First-principles data

Calculations on Al4 Co1 Ni3 in #229 with LDA (remark: doubtful: it includes the strain energy of another functional's geometry) yield an energy of mixing from NiAl and CoAl in the Pm-3m structure of 15.80 meV/atom.